DFT results

Within r2SCAN, a neutral oxygen vacancy in Sr6ScAl(BO3)6 (space group No. 148) is found to have a net moment change per monovacancy (ΔM_vac) of 0.00 μ_B.
Within r²SCAN+rVV10, BaPt5 (space group No. 191) is found to have a shear modulus of 73 GPa and a Young's modulus of 191 GPa.
Within r²SCAN+rVV10, the (211) surface of YB12 (space group No. 225) is found to have an E_surf of 3.20 J/m².
Within r2SCAN, the (110) surface of CeCuGe2 (space group No. 63) is found to have an electron work function of 3.04 eV.
Within PBEsol, oxygen in an interstitial position in Ni5B2 (space group No. 15) is found to have a binding energy (BE) of one additional O atom of -0.55 eV, a relaxation volume of one O interstitial of 7.2 Å^3 and a net spin moment change of the simulation cell after inserting one oxygen atom of 0.00 μ_B.
TlCu3Se2 (space group No. 12) was studied in r²SCANh, where its formation energy from the elements equals -0.30 eV per atom.
Within the study of doping limits (r²SCAN, against HSE06's band edges), anatase TiO2 (space group I41/amd) is found to have an n-type Fermi-level limit below E_C of -0.938 eV and a p-type Fermi-level pinning energy above the valence-band maximum of 1.74 eV.
The (211) surface of YMoB4 (space group No. 55) was studied in the study of adsorption in HSE06+D4 (starting from r²SCAN's structures), where its HSE06+D4 adsorption energy of oxygen equals -2.47 eV, its HSE06+D4 adsorption energy of sulfur equals -3.07 eV and its E_ads(O) − E_ads(S) (HSE06+D4) equals 0.599 eV.
LuYO2(O2) (space group No. 8) was studied in an optimally tuned hybrid (PBE-based), where its tuned short-range exact-exchange mixing parameter equals 34.0 % and its mean-square spread of the Wannier orbital chosen for optimal tuning equals 1.97 Å².
RbHoP2O7 (space group No. 14) was studied in r²SCAN+rVV10, where its atomic volume equals 15.6 Å³/atom.
Y16ZrRu15O48 (space group No. 2) was studied in r2SCAN, where its shear modulus equals 70 GPa and its Young's modulus equals 187 GPa.
The (211) surface of V (space group No. 229) was studied in PBEsol, where its E_surf equals 3.02 J/m². Measurements on V (bcc, Im-3m) find a mean surface energy of 2.5 J/m².
ZrW2O8 (space group No. 198) was studied in r²SCAN+rVV10, where its electron density-of-states effective mass equals 9.65 m₀, its hole DOS mass equals 11.25 m₀, its minimum energy separation to the next conduction band for states near the CBM equals 0.00 eV, its minimum directional electron effective mass equals 3.16 m₀, its maximum directional electron effective mass equals 3.16 m₀ and its splitting between the spin-up and spin-down conduction band minima equals 0.00 eV.
Nb6IrAu (space group No. 200) was studied in r2SCAN, where its crystallographic density D_x equals 11.31 g/cm³, its energy above the convex hull of competing phases equals 2 meV atom⁻¹, its cohesive energy equals 6.42 eV per atom and its density of states at the Fermi level equals 0.80 per eV per atom.
Er6CoTe2 (space group Amm2) was studied in PBEsol, where its atomic volume equals 24.4 Å³/atom.
LaY7O12 (space group No. 15) was studied in HSE06 (remark: without LO-TO splitting), where its top zone-centre optical mode equals 591 1/cm.